Simulation summary

Crystal  Symmetry  System  Method  Remark  Result  expt.
Al₂Au₈V  Cm  -  r2SCAN  -  V quadrupolar asymmetry parameter ηQ 0.27  -
V₃Sb₂  C2/m  -  r2SCAN  -  magnon stiffness constant D 730 meV Å²; exchange stiffness coefficient 6.0 pJ/m  -
PtCo₃  Pmmn  -  r2SCAN with spin–orbit coupling  -  MAE per unit volume 0.99 MJ/m³; magnetic anisotropy energy (MAE) 0.099 meV per magnetic atom; μ₀H_a 1.7 T; magnetic hardness parameter κ 0.76; BH_max limit 426 kJ/m³  PtCo3 (phase not stated): magnetic anisotropy constant = 2 MJ/m³ (298 K)
IrMnKO₆  P312  -  r2SCAN  -  mean spins by Hirshfeld partitioning (Mn) 2.47 μB  -
MgSiO₃  Pbca  free holes  HSE06  The holes are so heavy that they may hop rather than move in bands, which the calculation assumes  Seebeck coefficient at 900 K and a carrier concentration of 1e+18 cm⁻³ 798 μV/K; Seebeck coefficient at 900 K and a carrier concentration of 1e+19 cm⁻³ 599 μV/K; Seebeck coefficient at 900 K and a carrier concentration of 1e+20 cm⁻³ 401 μV/K; Seebeck coefficient at 900 K and a carrier concentration of 1e+21 cm⁻³ 200 μV/K  -
Rh₅Mg₃  Cmmm  -  r2SCAN with spin–orbit coupling  -  MAE per unit volume 0.33 MJ/m³; magnetic anisotropy energy (MAE) 0.24 meV per magnetic atom  -
GaAuPd₂  P4/mmm  recoil-free γ-ray resonance absorption by gold-197  r2SCAN  -  Au quadrupole splitting -1.85 mm/s; principal EFG component Vzz at the Au site -17.4 ×10²¹ V/m²; Au quadrupolar asymmetry parameter ηQ 0.00  -
Al₂Co₃Hf  P4/mmm  -  r2SCAN with spin–orbit coupling  -  MAE per unit volume 0.29 MJ/m³; magnetic anisotropy energy (MAE) 0.047 meV per magnetic atom  -
Co₉Hf₂La  R3̄m  -  r2SCAN with spin–orbit coupling  -  MAE per unit volume 1.40 MJ/m³; magnetic anisotropy energy (MAE) 0.16 meV per magnetic atom; μ₀H_a 4.3 T; magnetic hardness parameter κ 1.63; BH_max limit 132 kJ/m³  -
SnPtU  P6̄2m  -  r2SCAN  -  Sn quadrupolar asymmetry parameter ηQ 0.06  -
Zn₃PtY₄  P4/mmm  -  r2SCAN  -  principal EFG component Vzz at the Pt site -6.63 ×10²¹ V/m²; Pt quadrupolar asymmetry parameter ηQ 0.00  -
CaAg2Au2  I4/mmm  197Au Mössbauer spectrum  r2SCAN  -  Au quadrupole splitting -3.38 mm/s; principal EFG component Vzz at the Au site -31.8 ×10²¹ V/m²; Au quadrupolar asymmetry parameter ηQ 0.00  -
NpNa₅O₆  C2/m  n-type conduction  HSE06 with spin–orbit coupling  The electrons are so heavy that they may hop rather than move in bands, which the calculation assumes  Seebeck coefficient at 900 K and a carrier concentration of 1e+18 cm⁻³ -826 μV/K; Seebeck coefficient at 900 K and a carrier concentration of 1e+19 cm⁻³ -628 μV/K; Seebeck coefficient at 900 K and a carrier concentration of 1e+20 cm⁻³ -429 μV/K; Seebeck coefficient at 900 K and a carrier concentration of 1e+21 cm⁻³ -226 μV/K  -
NASICON-type RbSn₂P₃O₁₂  -  free holes  HSE06 with spin–orbit coupling  The holes are so heavy that they may hop rather than move in bands, which the calculation assumes  maximum power factor per unit relaxation time (PF/τ) at 300 K 5.1 ×10¹⁰ W/(m K² s); maximum power factor per unit relaxation time (PF/τ) at 600 K 5.7 ×10¹⁰ W/(m K² s); maximum power factor per unit relaxation time (PF/τ) at 900 K 6.4 ×10¹⁰ W/(m K² s)  -
amorphous Cu₆₉Hf₃₁ alloy  -  -  r2SCAN  a learned potential made the glass; the density missed its lab check  modulus of elasticity in tension 90.939 GPa; mean coordination by solid-angle shells 11.967; mean bond length by solid-angle shells 2.733 Å  -
Rh₂LaSrO₆  Imm2  -  HSE06  -  largest magnitude of the magnetisation integrated over one Rh-centred atomic sphere 0.55 μ_B  -